Calculated properties

Task: estimate the TASK result for an O vacancy with added 2 H near the interface of orthorhombic Hf0.5Zr0.5O2(100) on amorphous SiO2 (in o-Hf0.5Zr0.5O2, 0.3 Å away from interface 1) (remark: one site in one model; a metastable level in HSE06; includes a wider rearrangement of the stack; the same calculation in HSE06 missed its lab check).
Answer: transition level above valence band of orthorhombic Hf0.5Zr0.5O2 (+2/+1) 4.33 eV and transition level above valence band of orthorhombic Hf0.5Zr0.5O2 (+1/0) 2.69 eV